| formula | space group | system | method | remark | result |
|---|---|---|---|---|---|
| a-InGaO (In:Ga = 2:1) | - | O atom (bonded to 2 In and 2 Ga; 3.64 Å from the defect) at an O vacancy (charge 0; the missing O was bonded to 1 In and 2 Ga; nearest metals In at 1.8 Å, Ga at 1.8 Å, Ga at 2.7 Å, Ga at 3.0 Å and In at 3.6 Å) | r2SCAN | not checked against measurements; a learned potential made the glass; the structure isn't a minimum in HSE06; it may ionize in a larger cell; with the core hole its sign may differ | initial-state O 1s binding-energy shift (relative to its element's mean in the defect-free film) -0.23 eV; initial-state O 1s binding-energy shift (relative to the same atom without the defect) -0.07 eV |
| SiBrN(CH3)2* on TiSi2(131) (C54 phase, Si/Ti termination, cell with a < b < c) | - | - | optB88-vdW//rev-vdW-DF2 | the same calculation in rev-vdW-DF2 missed its lab check; a pose with a barely broken bond is lower; some starts fell apart, so it may be short-lived | formation energy (against CH4(g), NH3(g), SiH4(g), HBr(g) and H2(g)) -1.12 eV |
| interstitial O in non-crystalline In-Ga oxide of metal ratio In:Ga = 1:5 | - | at a site where it sits at charge 0 as a peroxide ion, one O bonded to Ga at 1.97 and 2.01 Å, the other O to Ga at 1.95 Å and In at 2.23 Å, EF at the CBM, referenced to ½O2 | HSE06 | a learned potential made the glass; not checked against measurements, and a related check on crystals missed; a single hole may be bound too weakly; one site in one model | formation energy (charge -1) 0.34 eV |
| bimolecular oxidative-addition reaction between Rh(CH2CHCH2)(CO)2(g) and SiHCl3(g) producing RhH(CH2CHCH2)(SiCl3)(CO)2(g) | - | - | ωB97X-D3(BJ) | a species has a lower, rearranged form | Si-H distance (broken bond, in the product) 2.34 Å; Si-H Mayer bond order (broken bond, in the product) 0.11; Rh-Si distance (new bond in the product) 2.29 Å; Rh-Si Mayer bond order (new bond in the product) 0.89; Rh-H distance (new bond in the product) 1.57 Å; Rh-H Mayer bond order (new bond in the product) 0.79 |
| beta-Si3N4 | - | interstitial Rh, charge -2, spin 1/2, about C3h symmetry, nucleus: N with 3 Si at 1.73 to 1.74 Å, 5.43 Å from the atom with the most spin, mean of 6 alike | r²SCAN on HSE06 geometries | this charge is never the stable one; in a test radical the isotropic part was over 25% off the all-electron value | isotropic ¹⁴N hyperfine coupling a 1.76 MHz; axial ¹⁴N hyperfine coupling b (A∥ = a + 2b) 0.08 MHz |
| amorphous indium gallium zinc oxide with an atomic ratio of In:Ga:Zn = 10:1:1 | - | O atom (bonded to 2 In, 1 Ga and 1 Zn at 1.91 to 2.32 Å), melt-quench model no. 7, without defects | LAK on r²SCAN geometries | such values missed their lab check; a learned potential made the glass | quadrupole coupling C_Q of ¹⁷O -2.42 MHz |
| amorphous In-Zn oxide (In:Zn = 1:2) | - | O atom (of a hydroxyl; neighbours Zn at 2.02 Å (which has 4 O), In at 2.15 Å (6 O), In at 2.26 Å (6 O); H at 1.003 Å; 1.0 Å from the defect) at interstitial H (charge +1; as a hydroxyl; nearest metals Zn at 2.2 Å, Zn at 2.5 Å, In at 2.6 Å, In at 2.6 Å and In at 2.8 Å), 1 eV broadening, energy scale calibrated to ZnO's measured peak | LAK with a full core hole on r²SCAN geometries | such values missed their lab check; a learned potential made the glass | onset of the O K-edge absorption (where the cross-section reaches 0.25 Mb) 533.59 eV; centroid of the O K-edge absorption (over 528 to 548 eV) 539.72 eV; peak energy of the O K-edge absorption (1st of 2 peaks) 535.0 eV; peak energy of the O K-edge absorption (2nd of 2 peaks) 539.1 eV |
| hydroxylated anatase TiO2(001), with 4.7 terminal OH per nm² | - | reaction O-H* + Sn(NMe2)4 → O-Sn(NMe2)3* + HNMe2 (first ligand exchange), 1.28 nm² cell | rev-vdW-DF2//r²SCAN+rVV10 | r2SCAN+rVV10 missed its lab check on barriers; a barrierless path may exist; a higher saddle may lie on the way; the saddle covers only a later part of the step | activation barrier (from the start of the path) 0.10 eV; transition-state energy (relative to the separated reactants) -1.48 eV |
| SiO2 layer on the (1-100) surface of GaN | - | O atom (bonded to 1 Si at 1.61 Å and 1 Ga at 1.78 Å with an angle of 140°; 2.9 Å from the defect's centre; 1.2 Å into the amorphous SiO2 from the interface) at an N vacancy (charge +1; 0.6 Å into the GaN from the interface) in a stack | PBEsol ΔSCF on HSE06 geometries | atoms' shifts narrowly missed their lab check; one small model of the interface; atoms move off their sites | core-level O 1s binding-energy shift (relative to the same atom without the defect) 0.68 eV; initial-state part of the O 1s shift (relative to the same atom without the defect) 0.69 eV; final-state (screening) part of the O 1s shift (relative to the same atom without the defect) -0.01 eV |
| added hydrogen atom in amorphous Ti42C17N41 | - | in one cell, at the most stable site, with nearby atoms N 1.02, C 2.06, N 2.11 Å away | r2SCAN | a learned potential made the glass | vibrational frequency of H in the fixed host (lowest of three modes) 705 cm⁻¹; vibrational frequency of H in the fixed host (middle of three modes) 1081 cm⁻¹; vibrational frequency of H in the fixed host (highest of three modes) 3242 cm⁻¹ |
| cubic ordered Ga0.75Al0.25P | #215 | Sb-for-P substitution, atomically ordered alloy, each species in equilibrium with its pure elemental phase | r²SCAN with HSE06 band edges | not checked against measurements | formation energy with Fermi level in mid gap 1.21 eV; most stable charge with Fermi level in mid gap 0.00 e |
| InAl3P4 | P-43m | interstitial Ni, an ordered alloy, with the pure elements as reservoirs | rev-vdW-DF2 with HSE06 band edges | a lower state may be missing; not checked against measurements | formation energy with Fermi level in mid gap 0.96 eV; most stable charge with Fermi level in mid gap 0.00 e |
| diamond cubic Si | #227 | In substitutional paired with interstitial C, net magnetization 1 μB (q = 0), 0 μB (q = -1) | HSE06 | - | mass-weighted displacement ΔQ between the charge states (0/-1) 0.98 amu^½ Å; largest displacement of an atom between the charge states (0/-1) 0.09 Å |
| θ-Al2O3 | - | migration of the Fe interstitial, path: the lowest for long-range travel along one line, charge +3 | HSE06 | not checked against measurements | migration barrier 0.54 eV |
| C6H6 adsorbate on Ir(100) | - | - | RPBE//rev-vdW-DF2 | the same calculation in rev-vdW-DF2 missed its lab check on binding energies | harmonic free energy of adsorption at 10 Pa (200 °C) -0.14 eV; harmonic free energy of adsorption at 10 Pa (300 °C) 0.13 eV; harmonic free energy of adsorption at 10 Pa (400 °C) 0.39 eV |
| amorphous indium gallium zinc oxide with an atomic ratio of In:Ga:Zn = 5:1:6 | - | O atom (bonded to 1 In and 3 Zn; 3.29 Å from the defect) at interstitial H (charge -1; as a hydroxyl; nearest metals In at 2.6 Å, In at 2.6 Å, In at 2.6 Å, Ga at 2.7 Å and Zn at 2.9 Å) | r2SCAN | not checked against measurements; a learned potential made the glass; it may ionize in a larger cell; metals trap two of the electrons, and in HSE06 such forms are almost never as stable as charge +1; includes a lasting rearrangement of the glass; without the cell's charged background, about 0.2 eV higher per unit of positive charge; with the core hole its sign may differ | initial-state O 1s binding-energy shift (relative to its element's mean in the defect-free film) 0.38 eV; initial-state O 1s binding-energy shift (relative to the same atom without the defect) 0.20 eV |